First-principles data

Q: What does PET-OMat-S (machine-learned potential) give for GaFeCo2 [P4/mmm]?
A: The isotropic shear modulus μ (Hill approximation) is 81.81 GPa, the E_VRH is 212.9 GPa, the elastic tensor component C11 is 311.6 GPa, the elastic tensor component C12 is 76.95 GPa, the elastic tensor component C13 is 148.8 GPa and the elastic tensor component C33 is 232.1 GPa.

Task: estimate the DFT-PBEsol result for TaTiSi2C4 [P3m1].
Answer: compression modulus 200 GPa

Task: estimate the PET-OMat-S (machine-learned potential) result for HgCd2MgS4 [I-42m].
Answer: elastic tensor component C44 25.77 GPa, Poisson's ratio νH in the Hill approximation 0.349, polycrystalline longitudinal sound velocity 4.032 km s⁻¹, S-wave velocity of the polycrystalline material 1.944 km s⁻¹ and θD from elastic constants 220.9 K

Task: estimate the DFT-HSE06 result for Zn2Pt4Mg2B [I4/mmm] (remark: doubtful: it includes the strain energy of another functional's geometry).
Answer: formation enthalpy -0.69 eV per atom